formula & system & method & remark & result \\
\hline
NiAl(110) (clean surface) & surface Ni atom (bonded to 6 Al and 3 Ni, and to C of the adsorbate; 0.2 Å below the adsorbate-free surface's top heavy atom) beside intact adsorbed CO2, surface concentration Γ = 1.08 nm⁻² & PBEsol ΔSCF on r2SCAN+rVV10 geometries & its lab check passed, but had no case like this; at best metastable, as a reacted form is lower & E_B(Ni 2p3/2) (E_F = 0, calibrated to one experimental line) 853.06 eV; Ni 2p3/2 BE shift from the substrate signal 0.19 eV \\
NiSi(010) (clean surface, Pnma indexing, b = shortest axis) & surface Ni atom (bonded to 5 Si, and to As of the adsorbate; 0.1 Å below the adsorbate-free surface's top heavy atom) beside reacted AsH3 (split into AsH (on Ni and Si) and 2 × H (on Si)), surface concentration Γ = 0.89 nm⁻² & PBEsol ΔSCF on r2SCAN+rVV10 geometries & its lab check passed, but had no case like this; the thin slab distorts; the surface is metastable, as it has a lower form; its calibration, in a metal, may not carry over; other products may be lower & E_B(Ni 2p3/2) (E_F = 0, calibrated to one experimental line) 853.12 eV \\